First-principles data

| compound | symmetry | theory | formation energy from the elements [eV/atom] |
|---|---|---|---|
| triclinic ruthenium mercury arsenide RuHg7As16 | P1 | r2SCAN+rVV10 | 0.10 |